Simulation summary

formula  space group  functional  result
InTi3Se6  P-3m1  r2SCAN+rVV10  unscreened Drude plasma energy 2.51 eV; lowest of the three principal unscreened plasma energies 0.62 eV; ħω of the lowest plasmon 7.00 eV; fraction of incident sunlight absorbed by an opaque specimen 58 %; daylight transmittance of a 10 nm film 48 %; spectral extent of optical hyperbolicity 0.00 eV
CaHf2Ni9  R-3m  r2SCAN  ρλ figure of merit along the worst transport axis 20.1 ×10⁻¹⁶ Ω m²; spin polarization of the current -6 %
LaNi4As3  P4/mmm  r2SCAN  CIE L* 76; CIE a* -3; b* (CIELAB color) 10; chroma in the CIE L*a*b* colour space 11
cubic triuranium silicide  -  r2SCAN  reflectivity at 450 nm 59 %; reflectivity at 550 nm 64 %; reflectivity at 633 nm 69 %; reflectivity at 650 nm 69 %
Rb2Se2O7  C2/c  r2SCAN  occupation n_4p per Rb atom 6.0; centre of gravity of the occupied Rb 4p states with respect to the top of the valence band -7.63 eV; occupation n_4p per Se atom 1.5; centre of gravity of the occupied Se 4p states with respect to the top of the valence band -4.82 eV; occupation n_2p per O atom 4.9; centre of gravity of the occupied O 2p states with respect to the top of the valence band -1.82 eV
C12H9AgN4O3  P-1  r2SCAN+rVV10  energy above the convex hull 345 meV per atom; E_coh 5.05 eV/atom; density 2.09 g/cm3
monoclinic Sm2SiO4Te  -  r2SCAN  occupation n_5d per Sm atom 1.4; centre of gravity of the occupied Sm 5d states with respect to the top of the valence band -4.38 eV; occupation n_3p per Si atom 0.8; centre of gravity of the occupied Si 3p states with respect to the top of the valence band -6.60 eV; occupation n_2p per O atom 5.0; centre of gravity of the occupied O 2p states with respect to the top of the valence band -4.99 eV
GaH2Cl3  Cmcm  HSE06  computed band gap 4.63 eV